Calculated properties

HSE run on rhombohedral LaNiZnSi (R3m) finished: enthalpy of formation = -0.5 eV atom⁻¹
GGA-PBEsol run on trigonal SiC (P3m1) finished: enthalpy of formation = -0.3 eV atom⁻¹; vs measured: SiC (β, cubic, F-43m): formation enthalpy -65 kJ/mol (298 K)
HSE run on orthorhombic ZrRhPdCu (Pmmm) (remark: doubtful: it includes the strain energy of another functional's geometry) finished: enthalpy of formation = -0.8 eV atom⁻¹
PET-OMat-S (machine-learned potential) run on ScGe2SbSeS4 (Cm) finished: enthalpy of formation = -0.7 eV atom⁻¹
GGA-PBEsol run on hexagonal KBC (P6̄m2) finished: enthalpy of formation = 0.2 eV atom⁻¹
optB86b-vdW run on tetragonal PtPdSi (P4/nmm) finished: enthalpy of formation = -0.6 eV atom⁻¹
LDA run on rhombohedral CuSiAsTe (R3m) finished: enthalpy of formation = 0.0 eV atom⁻¹
mBEEF run on cubic Ti₆PdPb (Pm3̄) finished: enthalpy of formation = -0.3 eV atom⁻¹
r²SCAN run on Zr3Ti3Ge2Si (P-62m) finished: enthalpy of formation = -0.9 eV atom⁻¹
HSE run on tetragonal NbW₄ (I4/m) finished: enthalpy of formation = -0.1 eV atom⁻¹
r2SCAN+SOC run on monoclinic K₂Cd₂SSe₂ (C2/m) (remark: doubtful: it includes the strain energy of another functional's geometry) finished: enthalpy of formation = -1.1 eV atom⁻¹
HSE run on rhombohedral La₂CoSn (R3m) finished: enthalpy of formation = -0.2 eV atom⁻¹
OFR2 run on tetragonal Ta₃MoV₂C₆ (P4mm) finished: enthalpy of formation = -0.5 eV atom⁻¹
SG4 run on rhombohedral SrThBr₆ (R3̄) finished: enthalpy of formation = -1.9 eV atom⁻¹
LDA run on tetragonal Mg₄Rh₄PbSi₃ (I4mm) (remark: doubtful: it includes the strain energy of another functional's geometry) finished: enthalpy of formation = -0.5 eV atom⁻¹
r²SCAN run on Ta5Zn (P-62m) finished: enthalpy of formation = 0.2 eV atom⁻¹